LDA gives the (100) surface of CaNiSiGe2 (I4mm) (4.2 Å film) a mean density of states in a window of roughly ±0.2 eV centred on E_F of 0.703 states/eV per atom. HSEsol predicts that the (110) Al2CuAg3 surface (P4mm) (10.7 Å thick) has a mean density of states in a window of roughly ±0.2 eV centred on E_F of 0.259 states/eV per atom. r2SCAN gives the (100) surface of Ir5Rh4 (I4/mmm) (12.1 Å film) a mean density of states in a window of roughly ±0.2 eV centred on E_F of 1.209 states/eV per atom. PBEsol predicts that ZnCoIrZr (F-43m) has a mean density of states in a window of roughly ±0.2 eV centred on E_F of 0.313 states/eV per atom, a ⟨v_F⟩ of 3.409 10⁵ m/s, a Voigt–Reuss–Hill shear modulus of 67.07 GPa, an E_VRH of 180.9 GPa, an elastic stiffness constant C11 of 252.5 GPa and an elastic stiffness constant C12 of 173.2 GPa. HSE06 gives the (10-10) OsZrAs surface (P-62m) (5.7 Å thick) a mean density of states in a window of roughly ±0.2 eV centred on E_F of 0.466 states/eV per atom. PBEsol gives the (110) Ru5NbTi4 surface (P4/mmm) (8.7 Å thick) a mean density of states in a window of roughly ±0.2 eV centred on E_F of 0.707 states/eV per atom. r2SCAN+SOC predicts that the (100) Mo6Ti surface (Fmmm) (7.8 Å thick) has a mean density of states in a window of roughly ±0.2 eV centred on E_F of 0.924 states/eV per atom. HLE17 predicts that the (010) Al2B3As3Sb2 surface (Imm2) (7.5 Å thick) (remark: doubtful: the cells may differ in a second way, such as a distortion that only some of them made, so their differences needn't come from the stated change) has a mean density of states in a window of roughly ±0.2 eV centred on E_F of 0.184 states/eV per atom. mTASK predicts that the (001) Ga12Mg surface (Im-3) (7.7 Å thick) (remark: doubtful) has a mean density of states in a window of roughly ±0.2 eV centred on E_F of 0.318 states/eV per atom. LDA predicts that a slab cut parallel to the (0001) plane of Pd3Rh2 (parent-cubic {111} orientation, thickness of about 11 Å, with replacement of the outermost rhodium by ruthenium) has a mean density of states in a window of roughly ±0.2 eV centred on E_F of 1.501 states/eV per atom. PBEsol predicts that a slab cut parallel to the (100) plane of Ru2TaGe (~8 Å thick, indexed on the ordered crystal's axes, outermost Ru replaced by Fe) has a mean density of states in a window of roughly ±0.2 eV centred on E_F of 0.773 states/eV per atom, a spin polarization near the Fermi level of -54.81 % and a largest atomic spin magnetic moment of 1.626 Bohr magnetons. HSE06+D3(BJ) gives a two-dimensional crystal of ReWSSe3 (Pmn21) (2-layer-thick film) (remark: doubtful: the cells may differ in a second way, such as a distortion that only some of them made, so their differences needn't come from the stated change) a mean density of states in a window of roughly ±0.2 eV centred on E_F of 0.369 states/eV per atom. LDA gives the (10-10) surface of Zr6CN2 (P-31m) (14.7 Å film) a mean density of states in a window of roughly ±0.2 eV centred on E_F of 0.978 states/eV per atom. r2SCAN gives the (10-10) Zn5Au surface (P-62m) (8.2 Å thick) (remark: doubtful) a mean density of states in a window of roughly ±0.2 eV centred on E_F of 0.289 states/eV per atom. HSE06 gives the (001) Ga12Mn surface (Im-3) (11.2 Å thick) a mean density of states in a window of roughly ±0.2 eV centred on E_F of 0.284 states/eV per atom, a spin polarization near the Fermi level of -3.60 % and a largest atomic spin magnetic moment of 3.860 Bohr magnetons. HSE06 gives the (11-20) ordered LaIn0.25Ga0.75 surface (R-3m) (13.3 Å thick) (remark: doubtful: the cell's symmetry or starting geometry may have kept it from a lower structure) a mean density of states in a window of roughly ±0.2 eV centred on E_F of 0.508 states/eV per atom. HSE06 gives a slab cut parallel to the (110) plane of W5As4 (roughly 14 angstroms thick) a mean density of states in a window of roughly ±0.2 eV centred on E_F of 0.417 states/eV per atom. r2SCAN+SOC gives the (010) Al2AgSrSi surface (Imm2) (10.9 Å thick) a mean density of states in a window of roughly ±0.2 eV centred on E_F of 0.345 states/eV per atom. r2SCAN+SOC predicts that the (100) ZrMg surface (P4/nmm) (9.2 Å thick) has a mean density of states in a window of roughly ±0.2 eV centred on E_F of 1.010 states/eV per atom. PBEsol predicts that a slab cut parallel to the (110) plane of Cu2PdSc2 (~12 Å thick, indexed on the ordered crystal's axes, outermost Cu replaced by Ni) has a mean density of states in a window of roughly ±0.2 eV centred on E_F of 0.548 states/eV per atom. BLYP predicts that the (110) IrNbTaTi surface (F-43m) (11.2 Å thick) has a mean density of states in a window of roughly ±0.2 eV centred on E_F of 0.974 states/eV per atom. PBEsol predicts that the (010) NiCoRu2Ge4 surface (Cm) (5.6 Å thick) has a mean density of states in a window of roughly ±0.2 eV centred on E_F of 0.671 states/eV per atom. HSE03 gives the (10-11) surface of AlB2-type HfB2 (P6/mmm) (6.4 Å film) a mean density of states in a window of roughly ±0.2 eV centred on E_F of 0.238 states/eV per atom. r2SCAN+SOC gives the (100) Rh2CaGe2 surface (P4/nmm) (4.2 Å thick) a mean density of states in a window of roughly ±0.2 eV centred on E_F of 0.538 states/eV per atom. HISS predicts that Co2HfP2 (P-3m1) has a mean density of states in a window of roughly ±0.2 eV centred on E_F of 0.400 states/eV per atom. HSE06 predicts that the (100) Ge9C surface (Imm2) (5.8 Å thick) has a mean density of states in a window of roughly ±0.2 eV centred on E_F of 0.276 states/eV per atom. HSE12s predicts that Pd5Sc4Ca (P4/mmm) has a mean density of states in a window of roughly ±0.2 eV centred on E_F of 0.450 states/eV per atom. r2SCAN+rVV10 predicts that the (11-20) NiBaGe2 surface (R-3m) (4.1 Å thick) has a mean density of states in a window of roughly ±0.2 eV centred on E_F of 0.800 states/eV per atom. r2SCAN predicts that the (010) ordered GaP0.5Sb0.5 surface (C2/m) (7.3 Å thick) (remark: doubtful) has a mean density of states in a window of roughly ±0.2 eV centred on E_F of 0.385 states/eV per atom. r2SCAN+D3(BJ) gives Zr2Ga (P63/mmc) a mean density of states in a window of roughly ±0.2 eV centred on E_F of 0.862 states/eV per atom. r2SCAN gives a slab cut parallel to the (110) plane of GaCuNiRh (thickness ≈ 8 Å, Ag substituted for the outermost Cu) (remark: doubtful) a mean density of states in a window of roughly ±0.2 eV centred on E_F of 0.634 states/eV per atom. r2SCAN+rVV10 gives the (10-11) CrV4 surface (R-3m) (10.3 Å thick) a mean density of states in a window of roughly ±0.2 eV centred on E_F of 1.200 states/eV per atom.